According to r²SCAN+rVV10, methoxo(methyl)bis(methylcyclopentadienyl)hafnium adsorbed on a full inhibitor layer of butylphosphonic acid (bound by BuPO3H2 → PC4H10O3* + ½ H2; 5.7 per nm²), less one molecule per cell, on clean Ru(0001) (1.57 nm² surface unit cell) (remark: not checked against measurements; includes a rearrangement of the surface; the reference layer relaxed to a lower form) has a molecular ΔE_ads (negative for binding) of -0.75 eV.
According to HSE06-D3(BJ)//r²SCAN+rVV10, MoO2Cl2 adsorbed on a full inhibitor layer of butyl(dimethylamino)dimethylsilane (bound by SiMe2(nBu)(NMe2) + H* → SiC6H15* + C2H7N; 2.7 per nm²) on amorphous Al2O3 with 7.2 OH/nm² (1.11 nm² surface unit cell) (remark: not checked against measurements; one patch of a glass that a learned potential made; the slab has a lower form) has a molecular ΔE_ads (negative for binding) of -0.55 eV.
According to rev-vdW-DF2//r²SCAN+rVV10, HfCl4 adsorbed on a full inhibitor layer of HCOOH (bound by HCOOH → CHO2* + ½ H2; 6.7 per nm²) on clean Cu(111) (1.48 nm² surface unit cell) (remark: not checked against measurements; the inhibitors move aside, over an unknown barrier) has a molecular ΔE_ads (negative for binding) of -1.46 eV.
According to HSE06-D3(BJ)//r²SCAN+rVV10, Si2H6 adsorbed on a-Si3N4 with 4.3 NH2/nm² and 4.3 NH/nm² (1.16 nm² surface unit cell) (remark: not checked against measurements; one patch of a glass that a learned potential made; the slab has a lower form) has a molecular ΔE_ads (negative for binding) of -0.65 eV.
According to r²SCAN+rVV10, (1-ethyl-1,4-cyclohexadiene)(ethylbenzene)ruthenium adsorbed on a full inhibitor layer of (dimethylamino)trimethylsilane (bound by SiMe3(NMe2) + H* → SiC3H9* + C2H7N; 2.8 per nm²) on amorphous SiO2 with 4.1 OH/nm² (1.45 nm² surface unit cell) (remark: not checked against measurements; crowded by its periodic images; one patch of a glass that a learned potential made; the slab has a lower form) has a molecular ΔE_ads (negative for binding) of -0.63 eV.
At the RPBE//r²SCAN+rVV10 level, tetrakis(tert-butoxo)hafnium adsorbed on clean W(110) (1.48 nm² surface unit cell) (remark: not checked against measurements) shows a molecular ΔE_ads (negative for binding) of 1.72 eV.
At the optB88-vdW//r²SCAN+rVV10 level, HfI4 adsorbed on a full inhibitor layer of acetylacetone (enol) (bound by Hacac + OH* → C5H7O2* + H2O; 3.3 per nm²) on amorphous HfO2 with 6.7 OH per nm² (1.19 nm² cell) (remark: not checked against measurements; one patch of a glass that a learned potential made; the adsorbed precursor has a lower state, perhaps behind a barrier) shows a molecular ΔE_ads (negative for binding) of -0.74 eV.
At the optB88-vdW//r²SCAN+rVV10 level, TaCl5 adsorbed on a full inhibitor layer of (dimethylamino)trimethylsilane (bound by SiMe3(NMe2) → SiC5H14N* + ½ H2; 2.0 per nm²) on clean Mo(110) (1.54 nm² surface unit cell) (remark: not checked against measurements) shows a molecular ΔE_ads (negative for binding) of -1.00 eV.
According to r²SCAN+rVV10, aniline adsorbed on OH/H-terminated Si(100)-(2×1) (one of each per dimer, all OH on the same side of the dimer row) (1.18 nm² surface unit cell) (remark: not checked against measurements) has a molecular ΔE_ads (negative for binding) of -0.77 eV.
At the HSE06-D3(BJ)//r²SCAN+rVV10 level, tris(acetylacetonato)ruthenium adsorbed on AlN(0001) with 75% of the surface Al atoms bearing NH2 and 25% bearing NH3 (1.00 nm² surface unit cell) (remark: not checked against measurements; crowded by its periodic images; the polar slab has an unscreened field) shows a molecular ΔE_ads (negative for binding) of -0.93 eV.
According to rev-vdW-DF2//r²SCAN+rVV10, Mo(C6H6)2 adsorbed on a full inhibitor layer of bis(dimethylamino)dimethylsilane (bound by SiMe2(NMe2)2 → SiC4H12N* + C2H6N*; 1.1 per nm²), less one molecule per cell, on TiN (100), bare (1.78 nm² surface unit cell) (remark: not checked against measurements; a structure isn't fully relaxed; its electronic state is in doubt) has a molecular ΔE_ads (negative for binding) of -0.79 eV.